Simulation summary

Crystal; Space group; Method; Result
Ca2MgAu6; P-3m1; DFT-r2SCAN; ρλ along the worst axis 25.9 ×10⁻¹⁶ Ω m²
SrMg16Al12; R3m; DFT-r2SCAN; ρλ along the worst axis 23.4 ×10⁻¹⁶ Ω m²
In15Bi4Sb; P4/mmm; r2SCAN+rVV10; ρλ along the worst axis 13.5 ×10⁻¹⁶ Ω m²
Sr3Zn6Sn5; Pmmn; DFT-r2SCAN; ρλ along the worst axis 58.9 ×10⁻¹⁶ Ω m²
LaAu6In2; Immm; DFT-r2SCAN; ρλ along the worst axis 22.5 ×10⁻¹⁶ Ω m²
PtAgAuZn; P4mm; DFT-r2SCAN; ρλ along the worst axis 11.4 ×10⁻¹⁶ Ω m²
Sn4Bi; P2_1/c; r2SCAN+rVV10; ρλ along the worst axis 12.6 ×10⁻¹⁶ Ω m²
SrRuO3; C2/c; DFT-r2SCAN; "ρλ along the worst axis 442 ×10⁻¹⁶ Ω m²; current spin polarization 12 %"
NdZn11; I41/amd; DFT-r2SCAN; ρλ along the worst axis 25.2 ×10⁻¹⁶ Ω m²
Rh5Ga2Al; Pbam; DFT-r2SCAN; ρλ along the worst axis 27.4 ×10⁻¹⁶ Ω m²
LaIrSb; P-62m; DFT-r2SCAN; ρλ along the worst axis 41.7 ×10⁻¹⁶ Ω m²
In2Bi3; P1; r2SCAN+rVV10; ρλ along the worst axis 25.9 ×10⁻¹⁶ Ω m²
AgBi4S7; Cm; r2SCAN+rVV10; ρλ along the worst axis 206 ×10⁻¹⁶ Ω m²
CuSb; Cmcm; DFT-r2SCAN; ρλ along the worst axis 44.0 ×10⁻¹⁶ Ω m²
1T-TiSe2; P-3m1; r2SCAN+rVV10; ρλ along the worst axis 271 ×10⁻¹⁶ Ω m²
Bi2MnF11; C2/c; r2SCAN+U; "ρλ along the worst axis 95.4 ×10⁻¹⁶ Ω m²; current spin polarization 0.0 %"
Sr2Pd2Al3; C2/m; DFT-r2SCAN; ρλ along the worst axis 28.5 ×10⁻¹⁶ Ω m²
ScCo3As2; C2/m; DFT-r2SCAN; "ρλ along the worst axis 61.5 ×10⁻¹⁶ Ω m²; current spin polarization -3 %"
Sr2CoGaN; P4/mmm; DFT-r2SCAN; ρλ along the worst axis 35.4 ×10⁻¹⁶ Ω m²
PuAuBi2; P4/nmm; r2SCAN+rVV10; ρλ along the worst axis 64.6 ×10⁻¹⁶ Ω m²
Ca6Zn5Ge; Cmmm; DFT-r2SCAN; ρλ along the worst axis 21.7 ×10⁻¹⁶ Ω m²
La2CP; P1; DFT-r2SCAN; ρλ along the worst axis 145 ×10⁻¹⁶ Ω m²
CaGdNi2Al4; Amm2; DFT-r2SCAN; "ρλ along the worst axis 20.0 ×10⁻¹⁶ Ω m²; current spin polarization -10 %"
Ni4FeS4; I-42m; DFT-r2SCAN; "ρλ along the worst axis 21.2 ×10⁻¹⁶ Ω m²; current spin polarization 94 %"
CaPd4Zn2Al; R-3m; DFT-r2SCAN; ρλ along the worst axis 17.8 ×10⁻¹⁶ Ω m²
RhPtAuIn; Pmmm; DFT-r2SCAN; ρλ along the worst axis 11.0 ×10⁻¹⁶ Ω m²
Y2RuPd; P4/mmm; DFT-r2SCAN; ρλ along the worst axis 14.6 ×10⁻¹⁶ Ω m²
LiRuAs; P4/nmm; DFT-r2SCAN; ρλ along the worst axis 242 ×10⁻¹⁶ Ω m²
La3C3Cl2; P2_1/c; DFT-r2SCAN; ρλ along the worst axis 632 ×10⁻¹⁶ Ω m²
Rh2PdZn3; Cmmm; DFT-r2SCAN; ρλ along the worst axis 11.9 ×10⁻¹⁶ Ω m²
CaLa6Zn5; Cmmm; DFT-r2SCAN; ρλ along the worst axis 30.9 ×10⁻¹⁶ Ω m²
LaMg11Pd; C2/m; DFT-r2SCAN; ρλ along the worst axis 22.3 ×10⁻¹⁶ Ω m²